Computed values

cubic copper (space group No. 225), in uniaxial strain normal to (111), lateral lattice held by RPBE (remark: past the first instability in r2SCAN) -> σ_true (tension, ε = 15%) 17.6 GPa
molybdenum (space group No. 229), ordered Cr-for-Mo substitution (1 per 16 Mo sites), neutral Mo15Cr cell of symmetry Pm-3m, in tension along [100], other stresses relaxed by DFT-PBEsol -> σ_true (tension, ε = 12.5%) 28.7 GPa, σ_true (tension, ε = 13.8%) 27.8 GPa, σ_true (tension, ε = 15%) 26.4 GPa
cubic rhodium aluminide (space group No. 221), in tension along [110], other stresses relaxed by DFT-r2SCAN (remark: past the first instability in r2SCAN) -> σ_true (tension, ε = 25%) 34.1 GPa, σ_true (tension, ε = 27.5%) 33.7 GPa, σ_true (tension, ε = 30%) 32.8 GPa
cubic indium monoarsenide (space group No. 216), in tension along [211], other stresses relaxed by DFT-PBEsol -> σ_true (tension, ε = 25%) 9.68 GPa